[MACE-MPA-0 (machine-learned potential)] Co4WTi (space group F-43m): min. optical phonon freq. at Γ (imag. as negative) = 48.42 cm-1
[PBE+D3(BJ)] alpha-AlLiO2 (space group R-3m): min. optical phonon freq. at Γ (imag. as negative) = 263.0 cm-1
[MACE-MPA-0 (machine-learned potential)] WC-type NbN (space group P-6m2), +0.5% uniaxial strain along [0001]: min. optical phonon freq. at Γ (imag. as negative) = 520.5 cm-1
[MACE-MPA-0 (machine-learned potential)] Cu4Li4PAs3 (space group Amm2): min. optical phonon freq. at Γ (imag. as negative) = 75.12 cm-1
[GFN1-xTB (tight binding)] anatase TiO2, +1% uniaxial strain parallel to [110]: min. optical phonon freq. at Γ (imag. as negative) = -55.55 cm-1
[PET-MAD-S 1.6 (machine-learned potential)] Al2NP (space group P-4m2): min. optical phonon freq. at Γ (imag. as negative) = 131.4 cm-1
[r²SCAN] MnF2, sheet: min. optical phonon freq. at Γ (imag. as negative) = 258.8 cm-1
[r²SCAN] HgCaOS (space group P6_3mc): min. optical phonon freq. at Γ (imag. as negative) = 10.24 cm-1
[PET-OMat-S (machine-learned potential)] NiAl (space group R-3m), +0.8% biaxial strain in the (0001) plane: min. optical phonon freq. at Γ (imag. as negative) = 194.1 cm-1
[MACE-MPA-0 (machine-learned potential)] BiSb (space group R3m) (remark: doubtful: it relaxed to a cell whose proportions differ from the given one's by over 8%): min. optical phonon freq. at Γ (imag. as negative) = 102.6 cm-1
[MACE-MPA-0+D3(BJ) (machine-learned potential)] GaIn7P6As2 (space group Pm): min. optical phonon freq. at Γ (imag. as negative) = 40.49 cm-1
[PBEsol] TiSiO4 (space group Pmc2_1): min. optical phonon freq. at Γ (imag. as negative) = 23.49 cm-1
[PBEsol] half-Heusler BiNiY (space group F-43m), -1.5% (001) biaxial strain: min. optical phonon freq. at Γ (imag. as negative) = 151.2 cm-1
[PET-MAD-S 1.6 (machine-learned potential)] tetragonal perovskite NbKO3: min. optical phonon freq. at Γ (imag. as negative) = -122.2 cm-1
[PET-OMat-S (machine-learned potential)] Ga (space group Cmce), -1% uniaxial strain along [010]: min. optical phonon freq. at Γ (imag. as negative) = 63.50 cm-1
[bond-order (force field)] 2H-GaAs, -0.75% uniaxial strain parallel to [0001]: min. optical phonon freq. at Γ (imag. as negative) = 93.53 cm-1